crystal	space group	case	theory	result
Cr₅(PO₄)₄	P1̄, triclinic	-	r2SCAN+U+rVV10	formation energy per atom -2.33 eV atom⁻¹
Hg₂₄Zn₇TcSe₃₂	I4̄2m, tetragonal	-	r2SCAN+rVV10	maximum local magnetic moment 3.09 Bohr magnetons; magnetization 0.00 T; absolute spin polarisation at the Fermi level 0.00 %; FM stabilisation energy against the most favourable competing order -11 meV per magnetic atom
cubic scandium dodecaboride	-	(210) face	r2SCAN	E_surf 2.77 J m-2
LaPd₂Ge₃	I4/mmm, tetragonal	-	revTPSS	theoretical band-gap energy 0.00 eV